{"formula": "Sb2Se2S", "sg": "Pnma", "xc": "DFT (LDA)", "hole effective mass (harmonic mean over directions) [mₑ]": 0.459}